Simulation summary

1. monoclinic HfO2 (P21/c), C on O's site, threefold O site, charge -2, no free-carrier scattering, 1e20 defects/cm³: HSE06 (partly with r²SCAN force constants) + T-matrix and Boltzmann transport (remark: the same calculation in r2SCAN missed its lab check on dopants that give free carriers; the host's anharmonic force constants fit less well than usual) average phonon-defect scattering rate at 1.5 THz due to the mass difference only 0.00057 ns⁻¹, average phonon-defect scattering rate at 2 THz due to the mass difference only 0.0017 ns⁻¹, average phonon-defect scattering rate at 3 THz due to the mass difference only 0.0084 ns⁻¹, average phonon-defect scattering rate at 4 THz due to the mass difference only 0.054 ns⁻¹, average phonon-defect scattering rate at 6 THz due to the mass difference only 0.97 ns⁻¹, average phonon-defect scattering rate at 8 THz due to the mass difference only 14 ns⁻¹
2. NTi (Fm-3m, no. 225), Cu dissolved, Δμ_i ≤ 0 and vacancy E_f ≥ 0 as the only bounds on the rich limits, no limits from other compounds: RPBE on r²SCAN geometries (remark: the same calculation in r2SCAN missed its lab check) activation energy for Ti-vacancy-mediated diffusion at equilibrium under Ti-rich conditions, referenced to the most stable site 4.41 eV, equilibrium E_a for N-vacancy-assisted diffusion from the ground-state site, Ti-rich 2.54 eV, equilibrium E_a for Ti-vacancy-assisted diffusion from the ground-state site, N-rich 2.65 eV, activation energy for N-vacancy-mediated diffusion at equilibrium under N-rich conditions, referenced to the most stable site 7.83 eV